DFT results

* P6_3mc AlN with a substitutional Ge_Al concentration of 6.7×10²⁰ cm⁻³ (1.39% of Al sites), periodic array of neutral dopants, at the undoped r2SCAN lattice, no spin-orbit coupling: LAK on r2SCAN geometries (remark: not checked against measurements) calculated mean energy of the minority-spin Ge s level in the gap (above the valence band edge) 5.14 eV, calculated bottom of the minority-spin Ge s level in the gap (above the valence band edge) 4.93 eV, calculated top of the minority-spin Ge s level in the gap (above the valence band edge) 5.21 eV, filling of the minority-spin Ge s level in the gap 0.0 %, share on Ge of the minority-spin Ge s level in the gap 34 %